When Mo1 Ni5 [P-62m] is calculated with DFT-r2SCAN, the avg. Bader vol. (Mo) is 12.8 Å3 and the avg. Bader vol. (Ni) is 10.9 Å3.